We ran r2SCAN on HSE06 geometries on the chlorine–germanium complex (Cl_O–Ge_Al) in α-aluminum(III) oxide (charge +1, spin 1/2, about C1 symmetry, nucleus: Cl with 3 Al at 2.12 to 2.25 Å and 1 Ge at 2.38 Å, part of the defect, 2.38 Å from the atom with the most spin) (remark: this charge is never the stable one) and found that its quadrupole coupling eQVzz/h of ³⁵Cl is 13.1 MHz and its net spin on the atom (in its Voronoi cell) is 0.067 electrons.
We ran HSE06 ΔSCF on r2SCAN+rVV10 geometries on a surface Si atom (bonded to 3 Si, and to C of the adsorbate; 1.9 Å below the adsorbate-free surface's top heavy atom) beside reacted AlMeCl2 (split into AlCl3 (with Cl from the slab, with no bond to the surface) and CH3 (on Si)) on Si(100)-(2×1), with one Cl on each dimer atom (coverage 0.85 per nm²) (remark: its lab check passed, but had no case like this; other products may be lower) and found that its core-level Si 2p3/2 binding energy (from the vacuum level of the adsorbate-free surface, calibrated to one measured line) is 105.35 eV and its core-level Si 2p3/2 binding-energy shift (relative to the substrate's own line) is 0.28 eV.
When a Ge dangling bond (backed by three Si) near the interface of SiO2 on relaxed Si0.75Ge0.25(001) (0.5 Å into the Si0.75Ge0.25 from interface 2, total charge 0, reaction: Ge• + H2O → Ge-OH + H) is calculated with r2SCAN+rVV10 (remark: one path at one site in one model; the released atom ends up bonded, not free; not checked against measurements), the reverse barrier is 0.67 eV.
We ran optB88-vdW//rev-vdW-DF2 on CpH adsorbed on Ni-terminated δ-Ni2Si(100) (axes b < a < c) precovered with 15.3 Si per nm² (1.05 nm² cell) (remark: the same calculation in rev-vdW-DF2 missed its lab check on clean surfaces) and found that its adsorption energy (negative if bound) is -1.35 eV and its change in adsorption energy from the clean surface (positive if weaker) is 0.71 eV.
We ran HSE06 on r2SCAN+rVV10 geometries on 2H-stacked WSe2 (P63/mmc) in which osmium substitutes for 4.17% of the tungsten atoms (impurity density 6.7×10²⁰ cm⁻³) (bulk layered crystal, periodic neutral dopants, undoped r2SCAN+rVV10 lattice, site symmetry mm2, no SOC) (remark: not checked against measurements) and found that its energy of the conduction valley at 0.25 of the way from K to H relative to the band edge (undoped host) is 0.256 eV, its change on doping in the energy of the conduction valley at 0.25 of the way from K to H relative to the band edge is 0.032 eV, its depth of the valence valley at K below the valence band edge (undoped host) is 0.190 eV and its change on doping in the depth of the valence valley at K below the valence band edge is -0.028 eV.
When the aqueous cleavage of the Si-H bond of Si(SiH3)3-H (a cluster model of silicon) by water (no further explicit waters, etchant at 1 mol/L, direct path with no adduct) is calculated with ωB97M-V/SMD//B3LYP-D4 (remark: this method missed its lab check; the change with temperature is unreliable), the Gibbs energy barrier at 80 °C (largest rise from the reactants or any minimum reached first) is 194.6 kJ/mol, the log10 of the Eyring rate per bond in s⁻¹ (80 °C, in pure water) is -15.9, the Gibbs energy barrier at 160 °C (largest rise from the reactants or any minimum reached first) is 201.8 kJ/mol and the log10 of the Eyring rate per bond in s⁻¹ (160 °C, in pure water) is -11.4.
When a tin dopant on an arsenic site in zinc blende gallium monoarsenide (No. 216) (charge 0, spin 1/2, about C1 symmetry, nucleus: Ga with 3 As at 2.45 to 2.46 Å and 1 Sn at 2.54 Å, 2.54 Å from the atom with the most spin) is calculated with PBEsol on HSE06 geometries (remark: probably depends on the cell's size; sensitive to the k-mesh), the net spin on the atom (in its Voronoi cell) is 0.004 electrons.
When subsurface interstitial N under the Al-terminated NiAl(100) surface (the most weakly bound atom of an adsorbed layer of 4.5 N atoms/nm² (3 per cell), with the others left on the surface, most stable site 2.15 to 4.3 Å deep) is calculated with rev-vdW-DF2, the largest displacement of a host atom (in the cell, from all its N atoms together) is 0.45 Å and the strain energy of the host lattice (in the cell, from all its N atoms together) is 1.33 eV.
When decomposition of adsorbed RuCl(CO) to adsorbed RuCl and adsorbed CO on Al/Ru-terminated RuAl(110) is calculated with harmonic transition-state theory on optB88-vdW//rev-vdW-DF2 (remark: the same calculation in rev-vdW-DF2 missed its lab check on barriers; the barrier may be too low, as DFT didn't follow the whole path; an earlier saddle may be higher), the log10 of the forward rate constant in s⁻¹ (200 °C) is 9.8, the log10 of the forward rate constant in s⁻¹ (300 °C) is 10.4, the log10 of the forward rate constant in s⁻¹ (400 °C) is 10.9 and the log10 of the backward rate constant in s⁻¹ (300 °C, per site at unit coverages) is 6.1.
We ran collision-limit rate theory on ωB97M-V//ωB97X-D3(BJ) on the vapor-phase conversion of VCl4 and BH3 into VHCl3 and BH2Cl by exchange of ligands (remark: not checked against measurements; no saddle was found, and the real rate may be far lower; a second search found a slower path, over a saddle) and found that its log10 of an upper bound on the reaction probability per collision (100 °C, high-pressure limit) is -1.1, its log10 of an upper bound on the reaction probability per collision (200 °C, high-pressure limit) is -0.5, its log10 of an upper bound on the reaction probability per collision (300 °C, high-pressure limit) is -0.3 and its log10 of an upper bound on the reaction probability per collision (400 °C, high-pressure limit) is -0.2.
When cubic SrTiO3 (Pm-3m) containing 1.0×10²¹ cm⁻³ substitutional Ce on Ti sites (6.25% site fraction) (periodic dopants in charge state q = 0, undoped lattice parameters from r2SCAN, w/o SOC) is calculated with HSE06 on r2SCAN geometries (remark: not checked against measurements; forms that distort the whole host were lower), the shift of the valence band edge on doping (aligned at the host's cores) is -0.041 eV, the spectral weight kept by the valence band edge is 99 %, the share of the valence band edge on Ce is 0.0 %, the shift of the conduction band edge on doping (aligned at the host's cores) is 0.067 eV, the spectral weight kept by the conduction band edge is 80 % and the share of the conduction band edge on Ce is 0.3 %.
We ran HSE06+D3(BJ)//r2SCAN+rVV10 on Mn2 cluster on defective freestanding 1L-MoS2, with 1 of every 16 top-face S atoms missing (no chemical reaction with the support) (remark: the same calculation in r2SCAN+rVV10 missed its lab check; only one of the forms has an atom in the vacancy; the heaped form may be barely stable, or a saddle; its magnetic state differs between methods; the flat form isn't level) and found that its energy of the heaped or upright form less the flat-lying form is 2.49 eV.